TiN(111), with a full layer of NH in the places of the next N versus amorphous HfO2 with 6.7 OH per nm², initial uptake of tetrakis(dimethylamido)hafnium with no inhibitor, P_prec = 10 Pa / transition-state theory on optB88-vdW//r2SCAN+rVV10 (no better than guessing on published processes) (remark: r2SCAN+rVV10 missed its lab check on sticking probabilities; first steps on ideal surfaces, not a film's selectivity; one patch of a glass that a learned potential made; this approach missed its lab check on selectivity) / log10 of the uptake rate on NH-covered TiN over that on HfO2 (150 °C) -6.5 / log10 of the uptake rate on NH-covered TiN over that on HfO2 (250 °C) -6.9 / log10 of the uptake rate on NH-covered TiN over that on HfO2 (350 °C) -7.2